First-principles data

We ran GGA-PBE on a (100) slab of WTaGe₂Si₂ (about 8 Å thick (on the ordered crystal's own axes), with C for the outermost Ge) and found that its average nearest-neighbor distance is 2.254 Å, its thickness d from the bottommost to the topmost atom is 6.508 Å and its nearest-neighbor distance between a substituted site and the rest of the film is 2.007 Å.

We ran GGA-PBEsol on AgAu₆ (001) (C2/m, #12) (6.4 Å film) and found that its average nearest-neighbor distance is 2.745 Å, its geometric slab thickness excluding atomic radii is 5.066 Å and its shortest interatomic distance is 2.702 Å.

We ran GGA-PBE on ZrHf₅N₆ (101̄0) (P6̄2m, #189) (4.7 Å film) and found that its average nearest-neighbor distance is 2.109 Å, its geometric slab thickness excluding atomic radii is 2.990 Å and its shortest interatomic distance is 2.050 Å.

We ran GGA-PBE on bcc indium (110) (8.1 Å film) and found that its average nearest-neighbor distance is 3.254 Å, its geometric slab thickness excluding atomic radii is 5.287 Å and its shortest interatomic distance is 3.254 Å.

When dihafnium sulfide (101̄0) (P6₃/mmc, #194) (5.9 Å film) is calculated with GGA-PBE, the average nearest-neighbor distance is 2.537 Å, the geometric slab thickness excluding atomic radii is 4.472 Å and the shortest interatomic distance is 2.505 Å.

When RuWO₄ (010) (Cmmm, #65) (6.8 Å film) is calculated with GGA-PBEsol, the average nearest-neighbor distance is 1.942 Å, the geometric slab thickness excluding atomic radii is 6.266 Å and the shortest interatomic distance is 1.937 Å.

We ran GGA-PBEsol on the (001) surface of rutile HfO2 (P42/mnm) (4.8 Å film) and found that its average nearest-neighbor distance is 1.989 Å, its geometric slab thickness excluding atomic radii is 3.073 Å and its shortest interatomic distance is 1.969 Å.

When chalcopyrite-type zinc tin antimonide (110) (6.7 Å film) is calculated with r²SCAN, the average nearest-neighbor distance is 2.684 Å, the geometric slab thickness excluding atomic radii is 4.992 Å and the shortest interatomic distance is 2.626 Å.

We ran GGA-PBE on FeNi (100) (P4/nmm, #129) (5.0 Å film) and found that its average nearest-neighbor distance is 2.419 Å, its geometric slab thickness excluding atomic radii is 3.584 Å and its shortest interatomic distance is 2.407 Å.

We ran GGA-PBEsol on the (110) surface of Sc3Al2N5 (I4/mmm) (4.3 Å film) and found that its average nearest-neighbor distance is 2.046 Å, its geometric slab thickness excluding atomic radii is 2.261 Å and its shortest interatomic distance is 1.941 Å.

We ran GGA-PBEsol on CuPt-ordered GaInSb₂ (112̄0) (4.5 Å film) and found that its average nearest-neighbor distance is 2.656 Å, its geometric slab thickness excluding atomic radii is 3.030 Å and its shortest interatomic distance is 2.606 Å.

When NiFeGeSi (100) (P2₁, #4) (13.6 Å film) is calculated with GGA-PBE (remark: doubtful), the average nearest-neighbor distance is 2.355 Å, the geometric slab thickness excluding atomic radii is 12.24 Å and the shortest interatomic distance is 2.308 Å.

When potassium (110) (Im3̄m, #229) (11.1 Å film) is calculated with GGA-PBEsol (remark: doubtful), the average nearest-neighbor distance is 4.465 Å and the shortest interatomic distance is 4.465 Å.

We ran GGA-PBE on the (11-20) surface of InGaZnO4 (R3m) (8.4 Å film) and found that its average nearest-neighbor distance is 1.971 Å, its geometric slab thickness excluding atomic radii is 6.928 Å and its shortest interatomic distance is 1.870 Å.

We ran GGA-PBEsol on AlWN₂ (112̄0) (P3m1, #156) (4.5 Å film) and found that its average nearest-neighbor distance is 1.867 Å, its geometric slab thickness excluding atomic radii is 3.222 Å and its shortest interatomic distance is 1.826 Å.

We ran GGA-PBE on La₂OS₂ (010) (Pnma, #62) (8.2 Å film) and found that its average nearest-neighbor distance is 2.503 Å, its geometric slab thickness excluding atomic radii is 6.421 Å and its shortest interatomic distance is 2.193 Å.

We ran GGA-PBEsol on fluorite-type Sn₂Pt (111) (3.7 Å film) and found that its average nearest-neighbor distance is 2.763 Å, its geometric slab thickness excluding atomic radii is 1.656 Å and its shortest interatomic distance is 2.763 Å.

We ran rev-vdW-DF2 on a 2D form of 2H-tungsten disulfide (P6₃/mmc, #194) (3 layers) and found that its average nearest-neighbor distance is 2.416 Å, its thickness d from the bottommost to the topmost atom is 15.58 Å and its average interlayer spacing is 6.213 Å.

We ran GGA-PBEsol on the (0001) surface of BaPb3 (R-3m) (22.9 Å film) and found that its average nearest-neighbor distance is 3.358 Å, its geometric slab thickness excluding atomic radii is 19.89 Å and its shortest interatomic distance is 3.192 Å.

We ran GGA-PBE on GaTi₂Si (010) (Pmc2₁, #26) (10.2 Å film) and found that its average nearest-neighbor distance is 2.558 Å, its geometric slab thickness excluding atomic radii is 9.895 Å and its shortest interatomic distance is 2.483 Å.

When L21 Ni₂MnSb (110) (6.2 Å film) is calculated with LDA, the average nearest-neighbor distance is 2.489 Å, the geometric slab thickness excluding atomic radii is 4.599 Å and the shortest interatomic distance is 2.444 Å.

When the (11-20) surface of In2GaAl2As5 (R3m) (8.3 Å film) is calculated with GGA-PBEsol, the average nearest-neighbor distance is 2.493 Å, the geometric slab thickness excluding atomic radii is 7.181 Å and the shortest interatomic distance is 2.429 Å.

We ran GGA-PBE on Al₃PAs₂ (112̄0) (P3m1, #156) (6.0 Å film) and found that its average nearest-neighbor distance is 2.412 Å, its geometric slab thickness excluding atomic radii is 4.533 Å and its shortest interatomic distance is 2.339 Å.

We ran GGA-PBEsol on scandium aluminate perovskite (001) (7.4 Å film) and found that its average nearest-neighbor distance is 1.911 Å, its geometric slab thickness excluding atomic radii is 6.594 Å and its shortest interatomic distance is 1.837 Å.

When BiSbSe₃ (100) (Pnma, #62) (17.4 Å film) is calculated with GGA-PBEsol, the average nearest-neighbor distance is 2.717 Å, the geometric slab thickness excluding atomic radii is 16.87 Å and the shortest interatomic distance is 2.590 Å.

We ran GGA-PBEsol on Mg₄S₂SeTe (112̄0) (P3m1, #156) (8.4 Å film) and found that its average nearest-neighbor distance is 2.455 Å, its geometric slab thickness excluding atomic radii is 7.469 Å and its shortest interatomic distance is 2.358 Å.

We ran GGA-PBE on a (112̄0) slab of Ni₂AsI (about 8 Å thick (on the ordered crystal's own axes), with Br for the outermost I) and found that its average nearest-neighbor distance is 2.371 Å, its thickness d from the bottommost to the topmost atom is 7.650 Å and its nearest-neighbor distance between a substituted site and the rest of the film is 2.383 Å.

When a sheet of Bi2Sb2Se3Te3 (Pm) (1 layer) is calculated with PBE+D3(BJ), the average nearest-neighbor distance is 2.903 Å, the thickness d from the bottommost to the topmost atom is 7.677 Å, the lattice parameter a is 4.175 Å and the cell parameter along the b axis is 7.195 Å.

We ran GGA-PBE on Al₂CS (112̄0) (R3̄m, #166) (4.8 Å film) and found that its average nearest-neighbor distance is 2.042 Å, its geometric slab thickness excluding atomic radii is 3.679 Å and its shortest interatomic distance is 1.652 Å.

When CsCl-type MgAu (110) (4.6 Å film) is calculated with GGA-PBEsol, the average nearest-neighbor distance is 2.779 Å, the geometric slab thickness excluding atomic radii is 2.459 Å and the shortest interatomic distance is 2.779 Å.

We ran GGA-PBEsol on the (110) surface of half-Heusler ScPdSb (F-43m) (6.7 Å film) and found that its average nearest-neighbor distance is 2.662 Å, its geometric slab thickness excluding atomic radii is 4.752 Å and its shortest interatomic distance is 2.587 Å.

When the (110) surface of galena (PbS) (Fm-3m) (8.5 Å film) is calculated with GGA-PBE, the average nearest-neighbor distance is 2.755 Å, the geometric slab thickness excluding atomic radii is 6.477 Å and the shortest interatomic distance is 2.751 Å.